First-principles data

| compound | symmetry | system | theory | remark | result | experiment |
|---|---|---|---|---|---|---|
| VPt3 | P63/mmc | - | DFT (PBEsol) | doubtful: two programs disagree under PBEsol | DOS within ~0.2 eV of EF 1.222 states/eV per atom; maximum local spin moment 0.081 μB | VPt3 (phase not stated): ordered moment 1 μB (for V, 1.7 K, atomically ordered) |
| BiAgSb₂Te₄ | Pmmm | - | DFT (PBEsol) | doubtful | DOS within ~0.4 eV of EF 0.489 states/eV per atom | - |
| CrBaS₂ | P4/nmm | +3% biaxial strain in the (001) plane | TM | - | DOS within ~0.2 eV of EF 0.188 states/eV per atom; DOS spin polarization near EF 92.29 %; maximum local spin moment 3.550 μB; strain energy 19.32 meV per atom; half-trace of the in-plane stress tensor (compression negative) 4.147 GPa | - |
| MnCo2Ni5 | Cmmm | - | LDA (VWN) | - | total magnetic moment per atom 1.08 Bohr magnetons per atom | - |
| SnSc₅S₄ | I4/m | - | PET-OMat-S (machine-learned potential) | - | Voigt–Reuss–Hill shear modulus 45.98 GPa; Young's modulus E in the Hill approximation 117.5 GPa; stiffness matrix element C11 180.5 GPa; stiffness matrix element C12 54.30 GPa; stiffness matrix element C13 32.52 GPa; stiffness matrix element C33 191.8 GPa | - |
| Lu₄CO₃ | Cmmm | -1.5% biaxial strain in the (001) plane | r2SCAN meta-GGA | - | DOS within ~0.2 eV of EF 0.243 states/eV per atom; half-trace of the in-plane stress tensor (compression negative) -5.530 GPa | - |
| BiTaSrO₆ | P312 | - | DFT-LDA | - | calculated direct band gap 1.887 eV | - |
| IrHgTe4 | P2/m | - | SevenNet-0 (machine-learned potential) | - | formation enthalpy -0.20 eV per atom | - |